First-principles data

We ran rev-vdW-DF2 on two MoSSe layers stacked halfway between AbA BcB and AbA CaC, the top one Se-Mo-S and the bottom one S-Mo-Se from below (under a vertical pressure of 4 GPa, sites lettered from the bottom, anions in capitals) (remark: not checked against measurements; sensitive to the choice of valence shells) and found that its H − H(AbA BcB) is 39.47 meV per unit cell and its interlayer spacing d (between the facing atomic planes) is 2.973 Å.